Computed values

compound & space group & functional & avg. m$_{h}$* [m₀] \\
\hline
K$_{2}$CdI$_{2}$F$_{2}$ & I4/mmm, No. 139 & r2SCAN, averaged at 300 K & 2.42 \\
YInF$_{6}$ & Pmn2$_{1}$, No. 31 & r2SCAN+rVV10, averaged at 300 K & 8.60 \\
ordered In$_{0.5}$Ga$_{0.5}$OCl & P2/c, No. 13 & r2SCAN+rVV10, averaged at 300 K & 2.07 \\
PbSnO$_{3}$ & R-3, No. 148 & r2SCAN+rVV10, averaged at 300 K & 1.33 \\
KSiHS & P2$_{1}$/m, No. 11 & r2SCAN+rVV10, averaged at 300 K & 0.72 \\
ferroelastic Pb$_{3}$(PO$_{4}$)$_{2}$ & - & r2SCAN, averaged at 300 K & 2.39 \\
HfSnO$_{4}$ & Pmn2$_{1}$, No. 31 & r2SCAN+rVV10, averaged at 300 K & 1.81 \\
SbO(AsO$_{4}$) & C2/c, No. 15 & r2SCAN+rVV10, averaged at 300 K & 4.34 \\